Computed values

Calculations on Rb2Li2SeTe (P4mm) with r²SCAN yield a computed minimum direct band gap of 2.865 eV.
With HSE, we obtain for La3Cu3Sb4 (I-43d) (at 6 GPa) a threshold energy for strong absorption (10 per micrometer) of 1.376 eV, a R at 589 nm of 55.59 %, a refractive index at 589 nm of 4.708, a 589 nm extinction coefficient of 3.135, a refractive index at 193 nm of 1.440 and a 193 nm extinction coefficient of 2.507.
Calculations on Ag2NiGeSe4 (Pmn21) with HSE (remark: doubtful: it relaxed to a cell whose proportions differ from the given one's by over 8%) yield a formation enthalpy of -0.19 eV/atom.
Calculations on Sr2MgNbO6 (C2/m) with r²SCAN yield an atomic volume of 12.8 A^3/atom.